{"formula": "a rearranged form of fluorinated monoclinic ZrO2(-111), with F, after replacing 2.3 O per nm² by 2 F each", "case": "1.33 nm² cell", "xc": "r2SCAN+rVV10", "remark": "a rebuilt layer, which a real surface needn't reach; from a provisional projection", "mean ICOHP of the intact back bonds to F before the modification (lifted surface Zr bonded to 3 F of the added atoms) [eV]": -3.48, "mean ICOHP of the intact back bonds to F after the modification (lifted surface Zr bonded to 3 F of the added atoms) [eV]": -3.71}